First-principles data

We ran GGA-PBEsol on NbLuGe₄ (Amm2, No. 38) (on the lattice of LuHfGe4) (remark: doubtful: it relaxed to a cell whose proportions differ from the given one's by over 8%) and found that its lowest optical phonon at the zone centre (negative if imaginary) is 80.75 cm⁻¹.

We ran N12 on HgNa₂S₂ (I4/mmm, No. 139) (on the lattice of Na2HgSe2) and found that its lowest optical phonon at the zone centre (negative if imaginary) is 39.59 cm⁻¹, its mean electronic relative permittivity is 3.522, its long-wavelength refractive index (mean over directions) is 1.877 and its birefringence (extraordinary less ordinary index) is 0.413.

When ordered Ga₀.₇₅Al₀.₂₅As₀.₇₅Sb₀.₂₅ (R3m, No. 160) (+1.2% shear strain between [0001] and [1-100]) is calculated with r²SCAN, the lowest optical phonon at the zone centre (negative if imaginary) is 44.61 cm⁻¹.

When PdNaCsO₂ (C2/m, No. 12) is calculated with MACE-MPA-0 (machine-learned potential), the lowest optical phonon at the zone centre (negative if imaginary) is -81.35 cm⁻¹.

We ran r²SCAN on Ge₆SiC (P3m1, No. 156) (+1.5% biaxial strain in the (0001) plane, other dimensions held) and found that its lowest optical phonon at the zone centre (negative if imaginary) is 56.97 cm⁻¹.

When Ti2FeIr2NiAl2 (P-4m2) is calculated with GGA-PBEsol, the lowest optical phonon at the zone centre (negative if imaginary) is 117.4 cm⁻¹.

We ran HSE on SnCu₂Ca (R-3m, No. 166) and found that its lowest optical phonon at the zone centre (negative if imaginary) is 48.16 cm⁻¹.

When Ag₂ScYGe₂ (P3m1, No. 156) is calculated with GGA-PBEsol, the lowest optical phonon at the zone centre (negative if imaginary) is 85.19 cm⁻¹.

When BeCs₄Sb₂ (R-3m, No. 166) is calculated with GGA-PBEsol, the lowest optical phonon at the zone centre (negative if imaginary) is 24.97 cm⁻¹, the mean electronic relative permittivity is 5.212, the mean lattice thermal conductivity at 300 K is 0.502 W/(m K), the lattice thermal conductivity across the c axis at 300 K is 0.517 W/(m K), the lattice thermal conductivity along the c axis at 300 K is 0.470 W/(m K) and the mean lattice thermal conductivity at 300 K with a single isotope of each element is 0.502 W/(m K).

We ran r²SCAN on ScCo2Zr (Fm-3m) and found that its lowest optical phonon at the zone centre (negative if imaginary) is 175.0 cm⁻¹.

We ran r²SCAN on ordered ZnSn₀.₅Si₀.₅Sb₀.₅As₁.₅ (P1, No. 1) and found that its lowest optical phonon at the zone centre (negative if imaginary) is 66.14 cm⁻¹.

When GaCd₂CuTe₄ (I-4, No. 82) is calculated with PET-MAD-S 1.6 (machine-learned potential), the lowest optical phonon at the zone centre (negative if imaginary) is 44.22 cm⁻¹.

We ran GGA-PBEsol on Cd₂AgSc (Fm-3m, No. 225) (on the lattice of ScAgZn2) and found that its lowest optical phonon at the zone centre (negative if imaginary) is 164.1 cm⁻¹.

We ran MACE-MPA-0 (machine-learned potential) on Tl₃ClBr₂ (P-3m1, No. 164) and found that its lowest optical phonon at the zone centre (negative if imaginary) is 21.51 cm⁻¹.

When LaCaAsTe (R3m, No. 160) is calculated with r²SCAN+D3(BJ), the lowest optical phonon at the zone centre (negative if imaginary) is 94.38 cm⁻¹, the mean electronic relative permittivity is 8.639 and the long-wavelength refractive index (mean over directions) is 2.939.

When In3P2As (I-4m2) is calculated with GFN1-xTB (tight binding), the lowest optical phonon at the zone centre (negative if imaginary) is 36.71 cm⁻¹.

We ran r²SCAN on RhAlF₆ (R-3, No. 148) (+3% uniaxial strain along [1-100], other dimensions held) and found that its lowest optical phonon at the zone centre (negative if imaginary) is 155.2 cm⁻¹, its mean electronic relative permittivity is 2.657 and its long-wavelength refractive index (mean over directions) is 1.630.

When CaF2-type nickel disilicide (-1.5% biaxial strain in the (110) plane) is calculated with HSE, the lowest optical phonon at the zone centre (negative if imaginary) is 307.2 cm⁻¹.

We ran rVV10 on TiWS2Te2 (P-6m2) (+2% uniaxial strain along [11-20], other dimensions held) and found that its lowest optical phonon at the zone centre (negative if imaginary) is 27.24 cm⁻¹.

We ran PET-OMAD-S+D3(BJ) (machine-learned potential) on ordered LiGa₀.₅Al₀.₅Se₂ (I-42m, No. 121) and found that its lowest optical phonon at the zone centre (negative if imaginary) is 72.32 cm⁻¹.

When CuSr₂O₂Br (R-3m, No. 166) is calculated with r²SCAN, the lowest optical phonon at the zone centre (negative if imaginary) is 57.59 cm⁻¹, the mean lattice thermal conductivity at 300 K is 5.336 W/(m K), the lattice thermal conductivity across the c axis at 300 K is 5.593 W/(m K), the lattice thermal conductivity along the c axis at 300 K is 4.823 W/(m K) and the mean lattice thermal conductivity at 300 K with a single isotope of each element is 5.401 W/(m K).

We ran GGA-PBEsol on ZrAl₂PbO₆ (P-3m1, No. 164) and found that its lowest optical phonon at the zone centre (negative if imaginary) is 51.91 cm⁻¹.

When ordered Sn₀.₅Ge₀.₅O (P4/nmm, No. 129) (+2% uniaxial strain along [100], other dimensions held) is calculated with r²SCAN+rVV10 (remark: doubtful), the lowest optical phonon at the zone centre (negative if imaginary) is -105.2 cm⁻¹.

We ran HSE on CuSrLiF₆ (P312, No. 149) (+1.5% uniaxial strain along [1-100]) and found that its lowest optical phonon at the zone centre (negative if imaginary) is 93.08 cm⁻¹.

When MgLaAg2Hg2 (P-3m1) is calculated with GGA-PBEsol, the lowest optical phonon at the zone centre (negative if imaginary) is 33.24 cm⁻¹.

When tungsten trioxide (WO₃) (P-42₁m, No. 113) is calculated with GGA-PBEsol, the lowest optical phonon at the zone centre (negative if imaginary) is -37.94 cm⁻¹.

We ran PET-OMat-S (machine-learned potential) on hexagonal diamond Si (P63/mmc) (+0.75% biaxial strain in the (0001) plane) and found that its lowest optical phonon at the zone centre (negative if imaginary) is 116.6 cm⁻¹, its mean lattice thermal conductivity at 300 K is 106.5 W/(m K), its lattice thermal conductivity across the c axis at 300 K is 109.0 W/(m K), its lattice thermal conductivity along the c axis at 300 K is 101.5 W/(m K) and its mean lattice thermal conductivity at 300 K with a single isotope of each element is 112.5 W/(m K). As measured, unstrained Si (Fd-3m) has a thermal conductivity of 156 W/(m K) (300 K, bulk). As measured, unstrained Si (cubic, Fd-3m) has a thermal conductivity of 149 W/(m K) (single crystal). As measured, unstrained Si (diamond cubic, Fd-3m) has a thermal conductivity of 150 W/(m K) (300 K).

When ordered ScBr₂I₀.₅Cl₀.₅ (Cm, No. 8) is calculated with vdW-DF3-opt1, the lowest optical phonon at the zone centre (negative if imaginary) is 50.51 cm⁻¹.

We ran GGA-PBEsol on Ca4Zr3PbO12 (Im-3m) and found that its lowest optical phonon at the zone centre (negative if imaginary) is -233.8 cm⁻¹, its mean electronic relative permittivity is 4.728, its long-wavelength refractive index (mean over directions) is 2.174 and its birefringence (extraordinary less ordinary index) is 0.000.

When Ga₂Au₂MgBa (P-3m1, No. 164) is calculated with GGA-PBEsol, the lowest optical phonon at the zone centre (negative if imaginary) is 55.98 cm⁻¹, the resistivity from phonons at 300 K (in the basal plane) is 16.75 μΩ cm, the electron-phonon coupling constant λ is 0.561 and the electrons' mean free path at 300 K is 6.378 nm.

We ran HSE on Au2Al2SeS3 (C2) (on the lattice of Ag2Al2SeS3) and found that its lowest optical phonon at the zone centre (negative if imaginary) is 10.11 cm⁻¹.

We ran GGA-PBEsol on PtPd2 (P-3m1) (+2% biaxial strain in the (0001) plane) and found that its lowest optical phonon at the zone centre (negative if imaginary) is 87.94 cm⁻¹.